Cs3SnPSe7 (P-1) by r2SCAN+rVV10 shifted to the HSE06 gap → n∞ 2.25, ε_inf 5.05, optical constant n at 589 nm 2.44, optical anisotropy Δn in the long-wavelength limit 0.212, refractive-index anisotropy at 589 nm 0.299, direct absorption edge (α = 1 μm⁻¹) 2.51 eV
Sc2Ir3Si (P63/mmc) by r²SCAN → bare Drude plasma energy 3.29 eV, lowest unscreened intraband plasma energy over electric-field directions 2.52 eV, lowest plasmon frequency 19.26 eV, absorptance averaged over the solar spectrum in the opaque limit 42 %, visible transmittance T_vis at a film thickness of 10 nm 22 %, hyperbolic bandwidth 0.00 eV
CaV(BO3)2 (P-1) by r2SCAN+U → electron band mass 4.30 m₀
NiCu5Al2 (Pbam) by r²SCAN → ρ × λ (worst axis) 9.06 ×10⁻¹⁶ Ω m²
silver lanthanum double tungstate (LaAgW2O8) (C2/m) by r²SCAN → energy separation ΔE to the next valence band 0.03 eV
MgAg3Zn8 (P3m1) by r²SCAN → bare Drude plasma energy 5.74 eV, lowest unscreened intraband plasma energy over electric-field directions 5.14 eV, lowest plasmon frequency 10.78 eV, plasmonic quality factor −ε1/ε2 at 633 nm 0.31, absorptance averaged over the solar spectrum in the opaque limit 29 %, visible transmittance T_vis at a film thickness of 10 nm 11 %
MnFeB (Cmcm) by r²SCAN → m(Mn) 2.19 μB, m(Fe) 2.65 μB, m(B) -0.12 μB
Ra3Al2Ge2 (Immm) by r²SCAN → CIELAB lightness 72, CIELAB a* 2, colour coordinate b* -2, metric chroma C*ab 3
CsCaAsI6 (P312) by r2SCAN+rVV10 → convex hull distance ΔE_hull 86 meV per atom, cohesive energy (E_coh) 2.69 eV/atom, mass density 3.88 g/cm³, energy of formation including the spin-orbit interaction -1.036 eV/atom
Ca2RhAgC (P4/mmm) by r²SCAN → spectral position of the reflectivity minimum 550 nm, reflectivity at the dip 44 %
La3Sc2Sn3 (P63/mcm) by r²SCAN → cell volume per atom 29.9 Å^3/atom
Nb2V2W (Cmcm) by r²SCAN → Fermi-level density of states 0.99 per eV per atom
CaAu11Ge (C2/m) by r²SCAN → Vzz(Ca) -0.32 ×10²¹ V/m², Ca quadrupolar asymmetry parameter ηQ 0.27, unsigned quadrupole coupling constant (QCC) of Ca 0.313 MHz, highest ν_NQR(Ca) 0.067 MHz, Vzz(Ge) -10.3 ×10²¹ V/m², Ge quadrupolar asymmetry parameter ηQ 0.19
Ba2Sr2La2Cu6O13 (Fmm2) by r2SCAN shifted to the HSE06 gap → refractive index at 589 nm for light polarized along a 2.63, refractive index nb at 589 nm 3.28, refractive index n in the crystallographic c direction at λ = 589 nm 2.35
BaLaZrN3 (P21/m) by r²SCAN → elastic constant C11 241 GPa, elastic constant C12 66.2 GPa, elastic constant C13 46.1 GPa, elastic constant C22 133 GPa, elastic constant C23 90.9 GPa, elastic constant C33 198 GPa
Ce3UN6 (R-3) by r²SCAN → Ce 5d PDOS per atom integrated over occupied states 1.7, mean energy of the filled cerium 5d states measured from the valence band edge -2.27 eV, Ce 4f PDOS per atom integrated over occupied states 0.9, mean energy of the filled cerium 4f states measured from the valence band edge -0.88 eV, U 6d PDOS per atom integrated over occupied states 2.0, mean energy of the filled uranium 6d states measured from the valence band edge -2.58 eV